Simulation summary

Q: What does rev-vdW-DF2//r2SCAN+rVV10 give for the reaction [C2H2N3]* + Mo(CO)6 → [C2H2N3]Mo(CO)5* + CO at a full inhibitor layer of 1,2,4-triazole (bound by triazole + NH2* → C2H2N3* + NH3; 3.4 per nm²) on amorphous Si3N4 with surface densities of 4.3 NH2 and 4.3 NH per nm² (in-plane cell area 1.16 nm²) (remark: not checked against measurements; its edge-sharing tetrahedra may be unusually reactive; one patch of a glass that a learned potential made; the slab has a lower form)?
A: The ΔETS (vs. separated reactants) is 0.76 eV, the ETS − EIS, with the adsorbed state as initial state (IS) is 1.30 eV, the ΔE, separated reactants → adsorbed products is 0.08 eV and the ΔE_rxn (separated reactants → separated products) is 0.24 eV.

Q: What does optB88-vdW//r2SCAN+rVV10 give for the reaction O-H* + Si2Cl6 → O-Si(SiCl3)Cl2* + HCl at a full inhibitor layer of (dimethylamino)trimethylsilane (bound by SiMe3(NMe2) + H* → SiC3H9* + C2H7N; 2.8 per nm²), less one molecule per cell, on a-SiO2 (4.1 OH/nm²) (in-plane cell area 1.45 nm²) (remark: not checked against measurements; one patch of a glass that a learned potential made; the slab has a lower form)?
A: The ΔETS (vs. separated reactants) is 0.48 eV, the ETS − EIS, with the adsorbed state as initial state (IS) is 1.29 eV, the shift of the transition-state energy by the inhibitor, inhibited less uninhibited surface, each at its best site is 0.61 eV, the ΔE, separated reactants → adsorbed products is -0.44 eV and the ΔE_rxn (separated reactants → separated products) is -0.08 eV.

Q: What does HSE06-D3(BJ)//r2SCAN+rVV10 give for the reaction [C4H10O3P]* + Ru(tmm)(CO)3 → [C4H10O3P]Ru(tmm)(CO)2* + CO (Ru(tmm)(CO)3 = tricarbonyl(trimethylenemethane)ruthenium) at a full inhibitor layer of butylphosphonic acid (bound by BuPO3H2 + OH* → PC4H10O3* + H2O; 5.4 per nm²), less one molecule per cell, on a-Al2O3 (7.2 OH/nm²) (in-plane cell area 1.11 nm²) (remark: not checked against measurements; one patch of a glass that a learned potential made; the reference layer relaxed to a lower form; the slab has a lower form)?
A: The ΔETS (vs. separated reactants) is 1.19 eV, the ETS − EIS, with the adsorbed state as initial state (IS) is 1.77 eV, the ΔE, separated reactants → adsorbed products is 1.02 eV and the ΔE_rxn (separated reactants → separated products) is 1.26 eV.

Q: What does rev-vdW-DF2//r2SCAN+rVV10 give for the reaction Hf(NMe2)4 → C8H23HfN4* + H* (by C-H scission; Hf(NMe2)4 = tetrakis(dimethylamido)hafnium) at a full inhibitor layer of trimethylamine (bound by NMe3 → C3H8N* + ½ H2; 3.4 per nm²) on clean (110) surface of tungsten (in-plane cell area 1.48 nm²) (remark: not checked against measurements; an unconfirmed saddle; the inhibitors move aside, over an unknown barrier)?
A: The ΔETS (vs. separated reactants) is 0.47 eV, the ETS − EIS, with the adsorbed state as initial state (IS) is 1.08 eV and the shift of the transition-state energy by the inhibitor, inhibited less uninhibited surface, each at its best site is 3.51 eV.